DFT results

Crystal & Space group & System & Method & Remark & Result \\
\hline
MnFe2Si & Fm-3m & Cr substituting for Mn, 1 in 8 & DFT (r2SCAN) & doubtful & density of states within about 0.4 eV of the Fermi level 0.595 states/eV per atom; spin polarisation near the Fermi level 73.68 %; net spin moment of the cell 19 μB; largest spin moment on one atom 2.798 μB \\
CrTa₃ & P4/mmm, #123 & neutral Ta antisite on the Cr site (Ta_Cr), calculated in a cell of 32 atoms & r²SCAN+rVV10 & - & density of states within about 0.4 eV of the Fermi level 1.104 states/eV per atom \\
RhY₂Mg & P4/mmm, #123 & neutral He interstitial defect (Heᵢ), calculated in a cell of 32 atoms & N12 & - & density of states within about 0.4 eV of the Fermi level 0.771 states/eV per atom \\
Ga₂CaBaSi₂ & P6₃/mmc, #194 & neutral vacancy on the Ba sublattice (V_Ba), calculated in a cell of 36 atoms & hybrid DFT (HSE06) & - & density of states within about 0.4 eV of the Fermi level 0.289 states/eV per atom \\
Ga₄Pt₄Ca₃ & I4̄2m, #121 & Hg dopant on a Ga site (Hg_Ga), 1 of 12 replaced & SG4 & - & density of states within about 0.4 eV of the Fermi level 0.366 states/eV per atom \\
L21 AlCo₂Ta & - & Sb dopant on a Ta site (Sb_Ta), 1 of 8 replaced & DFT (r2SCAN) & - & density of states within about 0.4 eV of the Fermi level 0.213 states/eV per atom; spin polarisation near the Fermi level 98.17 %; net spin moment of the cell 16 μB; largest spin moment on one atom 1.239 μB \\
InRuNb₆ & Pm3̄, #200 & Ir dopant on a Ru site (Ir_Ru), 1 of 4 replaced & mBEEF & - & density of states within about 0.4 eV of the Fermi level 0.780 states/eV per atom \\
PtAu15 & P-6m2 & Zn substituting for Au (site 2 of 5), 6.67% Zn & WC & - & density of states within about 0.4 eV of the Fermi level 0.323 states/eV per atom \\
HfSeTe & C2/m, #12 & neutral vacancy on the Te sublattice (V_Te), calculated in a cell of 36 atoms & optB88-vdW & - & density of states within about 0.4 eV of the Fermi level 0.325 states/eV per atom \\
NbBaP₂O₈ & P3̄m1, #164 & - & OFR2 & - & density of states within about 0.4 eV of the Fermi level 0.384 states/eV per atom \\
kotulskite (palladium monotelluride) & - & Ge dopant on a Te site (Ge_Te), 1 of 16 replaced & hybrid DFT (HSE06) & - & density of states within about 0.4 eV of the Fermi level 0.412 states/eV per atom \\
Cu₅Sc & P6/mmm, #191 & Pd dopant on a Cu site (Pd_Cu) (6-fold site), 10% Pd-doped & DFT-PBEsol & - & density of states within about 0.4 eV of the Fermi level 0.529 states/eV per atom \\
GaPtRh₆ & C2/m, #12 & neutral Pt antisite on the Ga site (Pt_Ga), calculated in a cell of 32 atoms & HISS & - & density of states within about 0.4 eV of the Fermi level 0.734 states/eV per atom \\
Pd₆BaSb₄ & P6̄m2, #187 & Bi dopant on a Sb site (Bi_Sb) (9-fold site), 1 of 12 replaced & r²SCAN+rVV10 & - & density of states within about 0.4 eV of the Fermi level 0.457 states/eV per atom \\
Al₂AgPdLa & Cmme, #67 & Pb dopant on an Al site (Pb_Al) (5-fold site), 1 of 12 replaced & r²SCAN+SOC & - & density of states within about 0.4 eV of the Fermi level 0.590 states/eV per atom \\
Nb₂Si₃C₅ & P3m1, #156 & - & hybrid DFT (HSE06) & - & density of states within about 0.4 eV of the Fermi level 0.258 states/eV per atom \\
Pt₃Hf₂Cd₂ & Cm, #8 & - & DFT (r2SCAN) & - & density of states within about 0.4 eV of the Fermi level 0.439 states/eV per atom \\
CuIrSc₂ & Fm3̄m, #225 & - & hybrid DFT (HSE06) & - & density of states within about 0.4 eV of the Fermi level 0.461 states/eV per atom \\
Ni₃Ta & R3̄m, #166 & - & SCAN+rVV10 & - & density of states within about 0.4 eV of the Fermi level 0.575 states/eV per atom \\
Zr6BiSb & Pm-3 & Al substituting for Sb, 1 in 8 & DFT (r2SCAN) & - & density of states within about 0.4 eV of the Fermi level 1.241 states/eV per atom \\
BiIrO₄ & P1̄, #2 & - & DFT-PBEsol & - & density of states within about 0.4 eV of the Fermi level 0.561 states/eV per atom \\
discandium carbide & P3̄m1, #164 & Ta dopant on a Sc site (Ta_Sc), 1 of 18 replaced & r²SCAN+SOC & - & density of states within about 0.4 eV of the Fermi level 0.763 states/eV per atom \\
AgCo₂Sb₄ & C2/m, #12 & - & MVS & - & density of states within about 0.4 eV of the Fermi level 0.442 states/eV per atom \\
Ti₂ZrN₃ & P3̄m1, #164 & C dopant on a N site (C_N) (site 2 of 4), 1 of 24 replaced & AM05 & - & density of states within about 0.4 eV of the Fermi level 0.372 states/eV per atom \\